zincblende boron phosphide, Ta_B, neutral, 2 unpaired electrons by DFT-r2SCAN → distance from Ta to P (the 4 nearest P) 2.30 Å, stretching force constant between Ta and P (the 4 nearest P) 18.3 eV/Å²